DFT results

1. L12 Cu₃Au (#221), Au-site Cr (Cr_Au), 1 of 8 replaced: PBEsol (remark: doubtful) net spin moment of the cell 3.389 μB
2. ScTiNi2 (P4/mmm), Pt substituting for Ni, 6.25% Pt: PBEsol density of states within about 0.4 eV of the Fermi level 0.965 states/eV per atom